We ran ωB97X-D3(BJ) on gaseous RuCl2(OH)⁻ (quintet, anion of: dichloro(hydroxo)ruthenium) and found that its minimum Ru–Cl distance between central atom and ligand is 2.359 Å, its longest Ru–Cl distance from the central atom to a ligand is 2.385 Å, its Ru–O distance is 1.995 Å, its bond angle ∠(Cl–Ru–Cl) is 121 °, its minimum Cl-Ru-O angle is 113 ° and its max. bond angle Cl-Ru-O is 126 °.